formula	symmetry	system	method	remark	result
G-phase Al₁₂Mn	-	Fe_Mn defect, substitution level 1/4	DFT (PBEsol)	-	energy of substitution 0.02 eV
orthorhombic Ni₂Co₄WMo	No. 65	-	HSE06 hybrid DFT	-	bulk modulus K 294 GPa
trigonal AgScP₂Se₆	No. 163	two-dimensional (2D) nanosheet, 3-layer-thick film	HISS	doubtful: the cell may not be fully relaxed	calculated VBM–CBM gap 3.00 eV
triclinic Zr₃Sc₂CaN₆	No. 2	V_Zr (q = 0) defect (site 1 of 2), 36-site supercell, all Δμ = 0 relative to the elemental phases	HSE06 hybrid DFT	doubtful: it includes the strain energy of another functional's geometry	formation enthalpy 5.63 eV
triclinic ordered Sn₀.₃₁₂₅Ge₀.₁₂₅Si₀.₅₆₂₅	No. 1	V_Si (q = 0) defect (site 6 of 9), 32-atom supercell	DFT (PBEsol)	-	calculated HOMO-LUMO energy gap ΔE_HL 0.000 eV
tetragonal Sr₂PoS	No. 123	-	PET-MAD-S 1.6 (machine-learned potential)	-	Θ_D (elastic) 232.6 K
tetragonal InLaMgSr	No. 99	-	DFT (PBEsol)	-	volume 31.7 Å³/atom
orthorhombic PbBa₂F₆	No. 71	(100) surface plane, 4.3-Å-thick slab	DFT (PBEsol)	-	surface energy per unit area 0.35 J/m^2